## unpassivated, adsorbate-free Si(001) surface, 2×1, reaction Si3H8(g) → SiH(SiH3)2* + H* (dissociative adsorption) at neighbouring atoms of two dimers in one row (bare Si and bare Si), A = 2.36 nm² per surface cell
transition-state theory on rev-vdW-DF2//r2SCAN+rVV10 results
remark: r2SCAN+rVV10 missed its lab check on barriers; a barrierless path may exist; a state with two lone dangling bonds may have a lower, spin-polarized form
log10(rate/s⁻¹) per free site from the gas at 1 Torr, 400 °C: 3.0
log10(rate/s⁻¹) per free site from the gas at 1 Torr, 600 °C: 2.6
log10(rate/s⁻¹) per free site from the gas at 1 Torr, 800 °C: 2.3
log10(rate/s⁻¹) per free site from the gas at 1 Torr, 1000 °C: 2.2
log10 of the rate coefficient in s⁻¹ for crossing the barrier out of the adsorbed state at 400 °C: 10.0
log10 of the rate coefficient in s⁻¹ for crossing the barrier out of the adsorbed state at 600 °C: 10.6

## a-SiO2 with a free-OH surface coverage of 1.4 groups/nm², etch step (*O)3Si(OH) + HF(g) → (*O)3SiF + H2O(g) (HF replacing OH), four-coordinate Si site, Si-O = 1.62/1.64/1.64/1.66 Å in the initial state, 1.62 Å bond dissociates, 1.45 nm² periodic cell
transition-state theory on HSE06-D3(BJ)//r2SCAN+rVV10 results
remark: r2SCAN+rVV10 missed its lab check on barriers; one patch of a glass that a learned potential made; one site of one small amorphous model; other bonds change too; the surface is metastable, as it has a lower form
log10(r/s⁻¹) for barrier crossing per vacant site from the gas at 1 Torr and 25 °C: -9.6
log10(r/s⁻¹) for barrier crossing per vacant site from the gas at 1 Torr and 250 °C: -4.6
log10(r/s⁻¹) for barrier crossing per vacant site from the gas at 1 Torr and 600 °C: -1.9
common logarithm of the rate coefficient in s⁻¹ for crossing the barrier from the adsorbed state at 25 °C: -5.1
common logarithm of the rate coefficient in s⁻¹ for crossing the barrier from the adsorbed state at 250 °C: 2.1
common logarithm of the rate coefficient in s⁻¹ for crossing the barrier from the adsorbed state at 600 °C: 5.9